Simulation summary

crystal, case, theory, Wiberg bond order of the new Al–Cl bond
Al2O3 cluster model AlF2(H2O)-OAl(OH)2(H2O) in the intermediate state of its Al–O bond-breaking reaction with HCl in water, "3 further explicit waters, etchant at 1 mol/L, its parts already together, a path on which the metal first binds the new group; at this point: with the bond whole and a new group other than water on the metal", ωB97M-V/SMD//B3LYP-D4, 0.63